Simulation summary

[r2SCAN+U] barium manganese vanadium oxide BaMnV2O8 [C2/m]: density = 4.01 g cm⁻³, decomposition energy (negative if stable) = -2 meV/atom
[DFT-r2SCAN] Y-Ga compound YGa2 [P6/mmm]: density = 6.07 g cm⁻³, decomposition energy (negative if stable) = -63 meV/atom, cohesive energy Ec = 4.04 eV per atom, DOS at the Fermi level = 0.36 per eV per atom
[DFT-r2SCAN] La2Ru2Si2C [C2/m]: density = 6.76 g cm⁻³, decomposition energy (negative if stable) = -15 meV/atom, cohesive energy Ec = 6.13 eV per atom, DOS at the Fermi level = 0.38 per eV per atom
[vdW-DF3-opt2] ZrSiTe4 [Cmc2_1]: density = 6.09 g cm⁻³, decomposition energy (negative if stable) = -3 meV/atom
[DFT-r2SCAN] barium silver arsenide BaAgAs [P6_3/mmc]: density = 6.37 g cm⁻³, decomposition energy (negative if stable) = -79 meV/atom, cohesive energy Ec = 3.53 eV per atom
[DFT-r2SCAN] Ti-Al compound Ti3Al2 [I4/mmm]: density = 3.98 g cm⁻³, decomposition energy (negative if stable) = 24 meV/atom, cohesive energy Ec = 4.61 eV per atom, DOS at the Fermi level = 0.73 per eV per atom
[DFT-r2SCAN] Sc4As3S [Cmmm]: density = 4.57 g cm⁻³, decomposition energy (negative if stable) = 3 meV/atom, cohesive energy Ec = 5.21 eV per atom, DOS at the Fermi level = 0.23 per eV per atom
[DFT-r2SCAN] Ca4ZnO5 [C2/m]: density = 3.94 g cm⁻³, decomposition energy (negative if stable) = 62 meV/atom, cohesive energy Ec = 5.23 eV per atom
[r2SCAN+U] calcium uranium fluoride Ca2UF8 [I4/mmm]: density = 4.70 g cm⁻³, decomposition energy (negative if stable) = 70 meV/atom
[DFT-r2SCAN] scandium platinum germanide Sc2PtGe [P2_1/m]: density = 7.76 g cm⁻³, decomposition energy (negative if stable) = -26 meV/atom, DOS at the Fermi level = 0.12 per eV per atom
[DFT-r2SCAN] Ca2GdRuO6 [P21/c]: density = 5.58 g cm⁻³, decomposition energy (negative if stable) = 19 meV/atom, cohesive energy Ec = 5.83 eV per atom
[DFT-r2SCAN] C15 Cr2Ti: density = 6.35 g cm⁻³, decomposition energy (negative if stable) = 80 meV/atom, cohesive energy Ec = 3.79 eV per atom, DOS at the Fermi level = 0.46 per eV per atom
[DFT-r2SCAN] Y-Mg-In compound Y2Mg3In3 [Pmmm]: density = 5.12 g cm⁻³, decomposition energy (negative if stable) = 24 meV/atom, cohesive energy Ec = 3.00 eV per atom, DOS at the Fermi level = 0.42 per eV per atom
[DFT-r2SCAN] calcium gallium phosphide Ca3Ga2P4 [C2/c]: density = 3.18 g cm⁻³, decomposition energy (negative if stable) = -2 meV/atom, cohesive energy Ec = 3.89 eV per atom [experiment: density = 3.174 g/cm³ (monoclinic, single crystal, 200 K, X-ray density)]
[DFT-r2SCAN] Sc3O3(BO3) [Cm]: density = 3.58 g cm⁻³, decomposition energy (negative if stable) = 89 meV/atom, cohesive energy Ec = 7.01 eV per atom
[DFT-r2SCAN] barium magnesium telluride Ba2MgTe3 [Pnma]: density = 4.97 g cm⁻³, decomposition energy (negative if stable) = 6 meV/atom, cohesive energy Ec = 3.86 eV per atom